First-principles data

1. BrHHfS, Nb replacing Hf in a sheet, sublattice concentration 1/9: HSE06 (remark: doubtful: it includes the strain energy of another functional's geometry) substitution energy 2.8 eV
2. Ag₂BiInS₄ (space group #31), Hg replacing In, sublattice concentration 1/4: r²SCAN+rVV10 (remark: doubtful: it includes the strain energy of another functional's geometry) substitution energy 2.3 eV
3. wolframite-type NiMoO4 (space group P2/c), Ti substituting for Mo, 1 in 8: r²SCAN+rVV10 (remark: not the ground state) substitution energy -0.4 eV
4. 6H-Ba₃CaO₉Ru₂, Te replacing Ru, sublattice concentration 1/4: r²SCAN+rVV10 (remark: not the ground state; doubtful: it includes the strain energy of another functional's geometry) substitution energy -0.7 eV
5. CaSiZn (space group #194), Cu replacing Zn, sublattice concentration 1/8: BEEF-vdW substitution energy 0.0 eV
6. cubic inverse perovskite Ca₃GeO, Na replacing Ca, sublattice concentration 1/24: WC (remark: doubtful: it includes the strain energy of another functional's geometry) substitution energy 0.9 eV
7. Ir₃Mo (space group #194), Ti replacing Ir, sublattice concentration 1/18: SOGGA (remark: doubtful: it includes the strain energy of another functional's geometry) substitution energy -0.6 eV
8. GeO₆Sr₂Zr (space group #225), Al replacing Ge, sublattice concentration 1/4: PBEsol substitution energy -1.4 eV
9. In₃U (space group #221), Si replacing In, sublattice concentration 1/24: PET-OMat-S (machine-learned potential) substitution energy 0.2 eV
10. CdPbS₂ (space group #1), Al replacing Cd (site 3 of 3), sublattice concentration 1/6: N12 (remark: doubtful: it includes the strain energy of another functional's geometry) substitution energy 0.0 eV
11. fluorite-type In₂Pt, Cr replacing Pt, sublattice concentration 1/8: MACE-MPA-0 (machine-learned potential) substitution energy 2.8 eV
12. ilmenite-type ZnGeO3 (space group R-3), Cu substituting for Ge, 1 in 8: r2SCAN substitution energy 5.0 eV
13. hexagonal BaFeO₃, Rh replacing Fe (site 1 of 2), sublattice concentration 1/6: r²SCAN+rVV10 (remark: doubtful: it includes the strain energy of another functional's geometry) substitution energy 2.4 eV
14. MnN₂Ni (space group #122), Fe replacing Ni, sublattice concentration 1/8: PBEsol substitution energy -0.8 eV
15. calcium ruthenium trioxide (space group #182), Y replacing Ca, sublattice concentration 1/6: TPSS (remark: doubtful: it includes the strain energy of another functional's geometry) substitution energy -1.8 eV
16. ordered GaP₀.₅As₀.₅ (space group #1), Ge replacing Ga (site 3 of 4), +2% biaxial strain in the (010) plane (cubic {110}), 1 in 16 substituted: r2SCAN (remark: doubtful) substitution energy 1.8 eV
17. HfN₄Ti₅Zr₂ (space group #25), C replacing N (next to 1 Hf and 5 Ti), sublattice concentration 1/12: MACE-MPA-0 (machine-learned potential) substitution energy 1.9 eV
18. Ca₂LiNSe (space group #123), C replacing N, sublattice concentration 1/8: HSE06 substitution energy 4.1 eV
19. BaGe₃Pt (space group #107), Pd replacing Pt, sublattice concentration 1/5: r²SCAN+rVV10 substitution energy 0.4 eV
20. In₂NbS₆Ta₂ (space group #5), Te replacing S, sublattice concentration 1/18: optPBE-vdW (remark: doubtful: it includes the strain energy of another functional's geometry) substitution energy 1.6 eV
21. Sr2AlNbO6 (space group Fm-3m), In substituting for Sr, 1 in 8: r2SCAN substitution energy 6.1 eV
22. AgAuBaMg₂ (space group #107), Y replacing Ba, sublattice concentration 1/5: PET-MAD-S 1.6 (machine-learned potential) substitution energy 0.4 eV
23. Zn4S3Te (space group Cm), As substituting for S (site 5 of 6), 1 in 12: SCAN+rVV10 (remark: doubtful: it includes the strain energy of another functional's geometry) substitution energy 2.1 eV
24. Ge₂PdY (space group #12), Pt replacing Pd, sublattice concentration 1/8: r2SCAN (remark: doubtful: the cells may differ in a second way, such as a distortion that only some of them made, so their differences needn't come from the stated change) substitution energy -0.6 eV
25. A15 AlV₃, Ru replacing Al, sublattice concentration 1/8: BEEF-vdW (remark: doubtful: it includes the strain energy of another functional's geometry) substitution energy -0.8 eV
26. L12 CrPt₃, As replacing Cr, sublattice concentration 1/8: PBEsol (remark: doubtful) substitution energy 1.2 eV
27. 2H-niobium disulfide, Ge replacing S, sublattice concentration 1/16: rVV10 substitution energy 2.1 eV
28. CuGe₄Ir₃Sr₂ (space group #21), Si replacing Ge (site 1 of 3), sublattice concentration 1/12: r2SCAN substitution energy -0.5 eV
29. Ag₂Sr₅Zn (space group #69), Y replacing Sr (9-fold site), sublattice concentration 1/20: HSE06 substitution energy 0.5 eV
30. GaRh₇ (space group #225), Zn replacing Ga, sublattice concentration 1/4: HSE06 substitution energy 0.9 eV
31. CuIn₃Ir₂Mg₃ (space group #189), Ca replacing Mg, sublattice concentration 1/9: PBEsol substitution energy -0.1 eV
32. Al₃Ba₂ (space group #2), Hg replacing Al (site 1 of 2), sublattice concentration 1/18: PBEsol substitution energy -0.5 eV